{"formula": "YbTc2O8", "sg": "#164", "xc": "HSE06", "calculated minimum vertical gap between the valence and conduction bands [eV]": 0.71}